Calculated properties

## W2O2Cl3F3 in Pm
hybrid DFT (HSE06) results
remark: doubtful: it includes the strain energy of another functional's geometry
excess enthalpy over a mechanical mixture of Cmcm WOF3 and Cmcm WOCl3: -70.94 meV/atom